{"compound": "Ga7La3Pd4", "space_group": "C2/m", "method": "DFT-r2SCAN", "Im ε_inter at ħω = 0.5 eV": 82, "Im ε_inter at ħω = 0.75 eV": 59, "Im ε_inter at ħω = 1 eV": 49, "Im ε_inter at ħω = 1.25 eV": 40, "Im ε_inter at ħω = 1.5 eV": 36, "Im ε_inter at ħω = 2 eV": 22}